{"formula": "Ga2Sr2Ge", "sg": "#12", "case": "neutral strontium interstitial, 30-atom supercell, referenced to the pure elements", "xc": "PET-OMat-S (machine-learned potential)", "formation energy [eV]": 1.84}
{"formula": "Zn6MgO7", "sg": "#44", "case": "neutral missing oxygen atom (site 1 of 4), 28-atom supercell, referenced to the pure elements", "xc": "r²SCAN", "formation energy [eV]": 5.13}
{"formula": "Zr3Hf2YN6", "sg": "#2", "case": "neutral antisite zirconium on the hafnium sublattice, 36-atom supercell, referenced to the pure elements", "xc": "HSE", "remark": "doubtful: it includes the strain energy of another functional's geometry", "formation energy [eV]": -0.18}
{"formula": "ordered Ba0.5Ca0.5CuSi", "sg": "#164", "case": "neutral antisite silicon on the copper sublattice, 24-atom supercell, referenced to the pure elements", "xc": "r²SCAN", "remark": "doubtful: it includes the strain energy of another functional's geometry", "formation energy [eV]": -1.02}
{"formula": "AuMgKSe2", "sg": "#13", "case": "neutral magnesium interstitial, 30-atom supercell, referenced to the pure elements", "xc": "r²SCAN+D3(BJ)", "formation energy [eV]": 0.35}
{"formula": "BiPd6Ta", "sg": "#123", "case": "neutral missing tantalum atom, 32-atom supercell, referenced to the pure elements", "xc": "r²SCAN", "formation energy [eV]": 1.58}
{"formula": "Al3CuNiPdY3", "sg": "#143", "case": "neutral nickel interstitial, 27-atom supercell, referenced to the pure elements", "xc": "PET-OMat-S (machine-learned potential)", "formation energy [eV]": 0.84}
{"formula": "Al2RuHf6", "sg": "#189", "case": "neutral antisite ruthenium on the aluminum sublattice, 27-atom supercell, referenced to the pure elements", "xc": "HSE", "remark": "doubtful: it includes the strain energy of another functional's geometry", "formation energy [eV]": 0.65}
{"formula": "Ta13W3", "sg": "Amm2", "case": "neutral H interstitial, 32-atom cell, W-rich", "xc": "MACE-MPA-0 (machine-learned potential)", "formation energy [eV]": -0.51}
{"formula": "Ga6PAs5", "sg": "P-4m2", "case": "neutral Ga vacancy (site 2 of 3), 24-atom cell, from the pure elements", "xc": "WC", "remark": "doubtful: it includes the strain energy of another functional's geometry", "formation energy [eV]": 3.10}
{"formula": "PdPtZr6", "sg": "#200", "case": "neutral missing platinum atom, 32-atom supercell, referenced to the pure elements", "xc": "GGA-PBEsol", "formation energy [eV]": 4.93}
{"formula": "ordered Zr0.625Ti0.375N", "sg": "#35", "case": "neutral missing zirconium atom (site 4 of 4), 32-atom supercell, referenced to the pure elements", "xc": "r²SCAN", "formation energy [eV]": 2.67}
{"formula": "ordered In0.625Al0.375As", "sg": "#6", "case": "neutral antisite indium on the arsenic sublattice (site 3 of 8), 32-atom supercell, referenced to the pure elements", "xc": "HSE", "remark": "doubtful: it includes the strain energy of another functional's geometry", "formation energy [eV]": 2.98}
{"formula": "NbZr2HfN4", "sg": "#119", "case": "neutral antisite niobium on the zirconium sublattice (site 1 of 2), 32-atom supercell, referenced to the pure elements", "xc": "GGA-PBEsol", "remark": "doubtful", "formation energy [eV]": 1.41}
{"formula": "Ir3HfCa2", "sg": "#194", "case": "neutral missing calcium atom, 36-atom supercell, referenced to the pure elements", "xc": "TM", "remark": "doubtful: it includes the strain energy of another functional's geometry", "formation energy [eV]": 2.64}
{"formula": "Mo3ReS4Se4", "sg": "Imm2", "case": "neutral Re interstitial, 24-atom cell, from the pure elements", "xc": "HSE", "remark": "doubtful: it includes the strain energy of another functional's geometry", "formation energy [eV]": 3.98}